First-principles data

According to HSE06 hybrid DFT, interstitial H near the interface of SiO2 on Si(110) (0.0 Å into the Si from interface 2, bonded to 1 O at charge +1, bonded to 1 Si at charge -1) (remark: one site in one model; one charge is only metastable; its depth differs with its charge; this method missed its lab check; includes rebonding) has a vertical charge transition level above the Si VBM (charge 0 → +1) of -0.12 eV, a lattice relaxation energy following the vertical 0 → +1 transition of 1.27 eV and a ΔQ (+1/0) of 6.0 amu^½ Å.
At the HSE06 hybrid DFT level, H interstitial near the Si(001) interface with Si<sub>4</sub>O<sub>5</sub>N<sub>2</sub> (0.9 Å into the Si from interface 2, bonded to 1 N at charge +1, bonded to 1 Si at charge -1) (remark: one site in one model; a metastable level; its depth differs with its charge; this method missed its lab check; includes rebonding) shows a vertical charge transition level above the Si VBM (charge -1 → 0) of 0.00 eV, a lattice relaxation energy following the vertical -1 → 0 transition of 0.66 eV and a ΔQ (0/-1) of 6.4 amu^½ Å.
At the HSE06 hybrid DFT level, an O vacancy near the interface of HfO<sub>2</sub> on SiO<sub>2</sub> on Si(001) (0.2 Å into the Si from interface 4, the lower (001) face of Si against SiO2, at a site bonded to 2 Si) (remark: one site in one model; one charge is only metastable; this method missed its lab check) shows a vertical charge transition level above the Si VBM (charge -2 → -1) of 0.83 eV, a lattice relaxation energy following the vertical -2 → -1 transition of 0.48 eV and a ΔQ (-1/-2) of 3.5 amu^½ Å.